When the entrance-channel complex of the gas-phase MoO2Br2 + CH3 → MoO2Br + CH3Br abstraction (doublet state) is calculated with PBE0-D3(BJ)//ωB97X-D3(BJ) (remark: not checked against measurements), the ΔH_298 with respect to the isolated reactants is -8.2 kJ/mol.
We ran PBE0-D3(BJ)//ωB97X-D3(BJ) on the entrance-channel complex of the gas-phase NbBr5 + Al(C2H5)3 → Nb(C2H5)Br4 + Al(C2H5)2Br exchange reaction (spin singlet) (remark: not checked against measurements) and found that its ΔH_298 with respect to the isolated reactants is -45.0 kJ/mol.
We ran PBE0-D3(BJ)//ωB97X-D3(BJ) on a gas-phase ligand-exchange intermediate (reactants WCl6 + BH3, products WHCl5 + BH2Cl) (singlet, with both the reactant and the product bonds) (remark: not checked against measurements) and found that its ΔH_298 with respect to the isolated reactants is -59.0 kJ/mol.
When the precursor complex for the gas-phase reaction between MoOCl4 and Si(NH2)(OSiH3)3 giving Mo(NHSi(OSiH3)3)(OH)Cl4 (singlet; second reactant: a molecular model of an amino group on oxide; surface modeled: silicon oxynitride) is calculated with ωB97M-V//ωB97X-D3(BJ) (remark: not checked against measurements), the ΔH_298 with respect to the isolated reactants is -58.2 kJ/mol.